HSEsol gives orthorhombic ZrRhIn [Amm2, No. 38] a calculated VBM–CBM gap of 0.00 eV.